DFT results

r²SCAN+U+rVV10 predicts that MnH2F4 (Fdd2) has a mean atomic volume of 10.1 Å^3/atom.

PBE predicts that RbI (rubidium iodide) (Cmcm, #63) has a magnetization M of 0.00 Bohr magnetons per atom.

r2SCAN gives Ni$_2$MgH$_3$ (Cmce, #64) a formation energy per atom of -0.20 eV/atom.

r²SCAN+D4 predicts that Hg2WO4 (C2/c) has a D$_{calc}$ of 9.53 g/cm^3 and a signed distance to the hull of all other phases (positive above) of -24 meV/atom.

r2SCAN gives UO$_2$Cl$_2$ (uranyl dichloride) (Pnma, #62) a D$_{calc}$ of 5.25 g/cm^3, a signed distance to the hull of all other phases (positive above) of -86 meV/atom and a cohesive energy of 5.37 eV/atom. Measurements on it find a density of 5.28 g/cm³.

r²SCANh gives CuCaO$_2$Br (Cmcm, #63) a calculated minimum direct band gap of 1.92 eV and a D$_{calc}$ of 4.17 g/cm^3.

r²SCAN+rVV10 gives FeAl$_2$O$_4$ (ferrous aluminate) (I4$_1$/amd, #141) a D$_{calc}$ of 4.31 g/cm^3, a signed distance to the hull of all other phases (positive above) of 59 meV/atom and a cohesive energy of 6.17 eV/atom. In experiments on FeAl2O4 (spinel, Fd-3m), the density is 4.26 g/cm³ (X-ray density from cell).

r2SCAN predicts that CmPt (Cmcm, #63) has a mean atomic volume of 23.1 Å^3/atom.

r2SCAN gives Mn$_2$BiYO$_6$ (Pmc2$_1$, #26) a formation energy per atom of -2.35 eV/atom.

r²SCANh gives Sn$_2$AlLiP$_4$ (I$\bar{4}$, #82) a magnetization M of 0.00 Bohr magnetons per atom.

r²SCANh gives AcRa$_2$SbO$_6$ (R3, #146) a calculated band gap of 4.31 eV.

PBE predicts that PtPdMg$_4$ (I4/mcm, #140) has a mean atomic volume of 19.6 Å^3/atom.

r2SCAN predicts that Ruddlesden–Popper Ti$_3$Gd$_2$Na$_2$O$_{10}$ has a mean atomic volume of 12.0 Å^3/atom.

r2SCAN predicts that Mn$_2$LiSe$_2$S (Cc, #9) has a D$_{calc}$ of 3.67 g/cm^3, a cohesive energy of 3.64 eV/atom and a density of states at the Fermi energy of 0.374 per eV per atom.

r²SCAN+rVV10 gives TlK$_3$P$_2$ (Ibam, #72) a calculated minimum direct band gap of 1.52 eV.

r²SCAN+rVV10 predicts that Ta4VC5 (I4/m) has a site magnetic moment (max.) of 1.11 μ_B, a volume magnetization μ$_{0M}$ of 0.00 T, a magnitude of the spin polarization at the Fermi level of 0.0 % and an energy gain of the FM state over the most stable alternative spin configuration of -46 meV per magnetic atom.